Simulation summary

Calculations on the reaction CHCHCHCCCO* → CHCHCHCC* + CO* on Ru(10-11) with rev-vdW-DF2 yield a C-C distance in the transition state (breaking bond) of 1.74 Å, a magnitude of the transition state's imaginary frequency (rigid slab) of 454 cm-1, a net Bader charge on the adsorbate in the transition state of -1.18 e and a zero-point correction to the forward barrier of 0.01 eV. With CCSD(T)//ωB97X-D3(BJ), we obtain for the gas-phase dissociative electron attachment e⁻ + ZrEt → Zr⁻ + C2H5 (remark: not checked against measurements; a ground state's spin is unsure; an atom's spin-orbit lowering may be too small) a thermochemical threshold energy at 0 K of 2.08 eV. With HSE06, we obtain for a C atom (bonded to 4 Si at 1.88 to 1.90 Å; 6.4 Å into the 4H-SiC from the interface at the Si face (0001) of 4H-SiC) in a stack of polar-face SiO2/4H-SiC interface model 2 (remark: one small model of the interface) an intrinsic-atomic-orbital (IAO) charge of C (ground state) of -1.06 e. Calculations on a phosphorus dopant on a nitrogen site next to hydrogen at an interstitial site in wurtzite GaN (charge state +1) with r2SCAN (remark: such values missed their lab check) yield an initial-state N 1s binding-energy shift from the perfect crystal (one atom 2.2 Å from the defect's centre) of 0.90 eV, an initial-state N 1s binding-energy shift from the perfect crystal (mean over 2 atoms 2.9 Å from the defect's centre, the lower in value of 2 sorts there) of 0.36 eV, an initial-state N 1s binding-energy shift from the perfect crystal (mean over 2 atoms 2.9 Å from the defect's centre, the higher in value of 2 sorts there) of 0.65 eV, an initial-state N 1s binding-energy shift from the perfect crystal (one atom 3.8 Å from the defect's centre) of 0.54 eV and an initial-state N 1s binding-energy shift from the perfect crystal (mean over 2 atoms 4.0 Å from the defect's centre) of 0.33 eV.